DFT results

[r2SCAN] InGaZnO4 with an amorphous structure, O atom (bonded to 1 Ga and 3 Zn; 2.37 Å from the defect) at interstitial H (charge -1; as a hydroxyl; nearest metals Zn at 2.1 Å, Ga at 2.4 Å, In at 2.5 Å, Zn at 2.6 Å and Zn at 2.7 Å) (remark: not checked against measurements; a learned potential made the glass; metals trap two of the electrons, and in HSE06 such forms are almost never as stable as charge +1; includes a lasting rearrangement of the glass; without the cell's charged background, about 0.2 eV higher per unit of positive charge; with the core hole its sign may differ): initial-state ΔBE(O 1s) vs. the O mean in the defect-free film = -0.26 eV, ΔE_B(O 1s, initial state) with respect to the same site in the defect-free cell = 0.00 eV